r2SCAN on r2SCAN+rVV10 geometries gives an unsupported (100) nanosheet comprising 5 cationic layers of orthorhombic Pbcn-HfO₂ (Miller indices referred to a 4.9 × 5.7 × 5.2 Å cell, clean surface) (remark: not checked against measurements) a surface energy σ (mean of both faces) of 2.1 J m⁻², a ΔE vs. bulk monoclinic (P21/c) of 877.3 meV per cation, an energy of the parent bulk crystal relative to the bulk monoclinic (P21/c) phase of 92.7 meV per cation and an absolute difference in E_vac between the top and bottom surfaces of 0.00 eV. r2SCAN on r2SCAN+rVV10 geometries predicts that an unsupported (011) nanosheet comprising 8 cationic layers of m-Hf₀.₅Zr₀.₅O₂ (P21/c) (alternating Hf and Zr planes, 5 H₂O adsorbed per 38 Å² cell on each surface) (remark: the same calculation in r2SCAN+rVV10 missed its lab check) has a surface energy σ (mean of both faces, relative to the crystal and free H2O at 0 K) of -0.8 J m⁻² and a ΔE per adsorbed H₂O with respect to the clean film (negative when adsorption is favored) of -1.155 eV. HSE06 on r2SCAN+rVV10 geometries predicts that a free-standing (100) film of 6 cation layers cut from antipolar orthorhombic (Pbca) ZrO2 (indexed on a 10.1 × 5.3 × 5.1 Å cell, with 1 × (O replaced by 2 Cl) on each face per 27 Å² cell) (remark: not checked against measurements) has a surface energy σ (mean of both faces, relative to the crystal and free HCl and H2O at 0 K) of 0.9 J m⁻², an energy with respect to the bulk monoclinic (P21/c) phase and isolated HCl and H₂O molecules at 0 K of 317.6 meV per cation, an energy of the parent bulk crystal relative to the bulk monoclinic (P21/c) phase of 55.1 meV per cation, a total-energy change per oxygen atom of the bare film replaced by 2 Cl, with uptake of HCl and release of H₂O (exothermic if negative) of -1.351 eV, an absolute difference in E_vac between the top and bottom surfaces of 0.00 eV and a ΔIP vs. bare film (bulk VBM reference, mean of both surfaces) of 1.27 eV.